Calculated properties

Formula, Space group, Theory, Density [g/cm³], Mean distance to the nearest neighbour [Å], Lattice constant a [Å], Lattice constant c [Å], Mean distance from the Ag site to its 12 nearest neighbours [Å]
NiAg₃, "P4/mmm, No. 123", DFT (PBEsol), 10.57, 2.678, 2.817, 7.571, 2.799